First-principles data

ordered CuAl0.5Ga0.5O2 in Imm2 (+1% biaxial strain in the (001) plane) was studied in PET-OMat-S (machine-learned potential), where its ΔE vs. the undeformed cell equals 2.674 meV atom⁻¹ and its average in-plane stress (σxx + σyy)/2 (tensile > 0) equals 3.834 GPa.
Within MACE-MPA-0 (machine-learned potential), Sr3LaTaAl3O12 in Amm2 (-1.6% uniaxial strain along [100]) is found to have a ΔE vs. the undeformed cell of 2.294 meV atom⁻¹ and a tension-positive uniaxial stress of -3.965 GPa.
klockmannite CuSe in P63/mmc (+3% biaxial strain in the (0001) plane) was studied in MACE-MPA-0 (machine-learned potential), where its ΔE vs. the undeformed cell equals 17.06 meV atom⁻¹ and its average in-plane stress (σxx + σyy)/2 (tensile > 0) equals 4.191 GPa.
Within SevenNet-l3i5+D3(BJ) (machine-learned potential), ordered Mg0.5Zn0.5S0.75Se0.25 in P3m1 (+1.6% biaxial strain in the (0001) plane) is found to have a ΔE vs. the undeformed cell of 3.673 meV atom⁻¹ and an average in-plane stress (σxx + σyy)/2 (tensile > 0) of 1.657 GPa.
Within PET-OMat-S (machine-learned potential), Si2CGe in P3m1 (-1.2% uniaxial strain along [0001]) is found to have a ΔE vs. the undeformed cell of 1.476 meV atom⁻¹ and a tension-positive uniaxial stress of -2.505 GPa.
Within PET-MAD-S 1.6+D3(BJ) (machine-learned potential), copper aluminium ditelluride (CuAlTe2) in P3m1 (-1% biaxial strain in the (0001) plane) is found to have a ΔE vs. the undeformed cell of 1.842 meV atom⁻¹ and an average in-plane stress (σxx + σyy)/2 (tensile > 0) of -1.118 GPa.
rhombohedral germanium(II) telluride (+2.25% biaxial strain in the (0001) plane) was studied in DFT-LDA, where its ΔE vs. the undeformed cell equals 7.985 meV atom⁻¹ and its average in-plane stress (σxx + σyy)/2 (tensile > 0) equals 2.302 GPa.
HfSiC2 in P3m1 (-2% uniaxial strain along [0001]) was studied in AM05, where its ΔE vs. the undeformed cell equals 2.205 meV atom⁻¹ and its tension-positive uniaxial stress equals -2.587 GPa.
tungstia (WO3) in Im-3 (+1.8% shear strain between [001] and [110]) was studied in PET-OMat-S (machine-learned potential), where its ΔE vs. the undeformed cell equals 1.352 meV atom⁻¹ and its shear stress τ equals 1.268 GPa.
spinel magnesium orthogermanate (-1% biaxial strain in the (110) plane) was studied in rigid-ion Morse (force field), where its ΔE vs. the undeformed cell equals 2.117 meV atom⁻¹ and its average in-plane stress (σxx + σyy)/2 (tensile > 0) equals -3.303 GPa.
Within DFT-LDA, 1T-stannic selenide in P-3m1 (+4.5% shear strain between [1-100] and [11-20]) is found to have a ΔE vs. the undeformed cell of 5.998 meV atom⁻¹ and a shear stress τ of 1.741 GPa.
Within GGA-PBEsol, zircon-type lanthanum orthovanadate (+1% biaxial strain in the (100) plane) is found to have a ΔE vs. the undeformed cell of 2.383 meV atom⁻¹ and an average in-plane stress (σxx + σyy)/2 (tensile > 0) of 2.745 GPa.
ordered Ge0.25Si0.75O2 in C2 (-2.25% biaxial strain in the (001) plane) was studied in rigid-ion Morse (force field), where its ΔE vs. the undeformed cell equals 2.153 meV atom⁻¹ and its average in-plane stress (σxx + σyy)/2 (tensile > 0) equals -1.170 GPa.
Within GGA-PBEsol, CaBe2Ge2-type SrPt2As2 (-2.4% biaxial strain in the (100) plane, other dimensions held) (remark: doubtful) is found to have a ΔE vs. the undeformed cell of 20.38 meV atom⁻¹.
Within PET-MAD-S 1.6 (machine-learned potential), Si6Ge3CSn2 in Cm (-2.25% biaxial strain in the (001) plane) is found to have a ΔE vs. the undeformed cell of 10.83 meV atom⁻¹ and an average in-plane stress (σxx + σyy)/2 (tensile > 0) of -3.674 GPa.
An ultrathin sheet of germanium disulphide (GeS2) (-1.5% uniaxial strain in its plane, at right angles to a shortest lattice vector) was studied in vdW-DF-cx, where its ΔE vs. the undeformed cell equals 2.408 meV atom⁻¹ and its uniaxial membrane stress (negative in compression) equals -1.268 N/m.
Within SevenNet-0 (machine-learned potential), Fe3CoNi2 in P4/mmm (+1% biaxial strain in the (001) plane) is found to have a ΔE vs. the undeformed cell of 1.072 meV atom⁻¹ and an average in-plane stress (σxx + σyy)/2 (tensile > 0) of 1.458 GPa.
Within SevenNet-l3i5 (machine-learned potential), Ta3NbTi2C6 in Pm (+0.75% biaxial strain in the (001) plane) is found to have a ΔE vs. the undeformed cell of 1.933 meV atom⁻¹ and an average in-plane stress (σxx + σyy)/2 (tensile > 0) of 3.736 GPa.
willemite-II trisilicon tetranitride (-1.5% biaxial strain in the (001) plane, other dimensions held) was studied in GGA-PBEsol, where its ΔE vs. the undeformed cell equals 7.941 meV atom⁻¹ and its average in-plane stress (σxx + σyy)/2 (tensile > 0) equals -9.045 GPa.
Within PET-OMAD-S (machine-learned potential), silver(I) orthoborate (Ag3BO3) in R-3c (+0.75% biaxial strain in the (0001) plane) (remark: doubtful: it relaxed to a cell whose proportions differ from the given one's by over 8%) is found to have a ΔE vs. the undeformed cell of 0.387 meV atom⁻¹ and an average in-plane stress (σxx + σyy)/2 (tensile > 0) of 0.706 GPa.
Within GGA-PBEsol, an ultrathin sheet of molybdenum(IV) selenide (MoSe2) (+3% biaxial strain in its plane) is found to have a ΔE vs. the undeformed cell of 21.77 meV atom⁻¹ and a mean in-plane 2D stress (positive = tensile) of 3.662 N/m.
Within Tersoff (force field), GeSi2 in C2/m (+3% biaxial strain in the (001) plane) is found to have a ΔE vs. the undeformed cell of 19.03 meV atom⁻¹ and an average in-plane stress (σxx + σyy)/2 (tensile > 0) of 4.704 GPa.
Within SevenNet-0 (machine-learned potential), ordered Si0.5Ge0.5 in Cm (+3.6% biaxial strain in the (001) plane) is found to have a ΔE vs. the undeformed cell of 19.57 meV atom⁻¹ and an average in-plane stress (σxx + σyy)/2 (tensile > 0) of 3.819 GPa.
Within MACE-MPA-0+D3(BJ) (machine-learned potential), cubic lanthanum aluminium oxide (+1.5% biaxial strain in the (001) plane) is found to have a ΔE vs. the undeformed cell of 5.598 meV atom⁻¹ and an average in-plane stress (σxx + σyy)/2 (tensile > 0) of 5.351 GPa.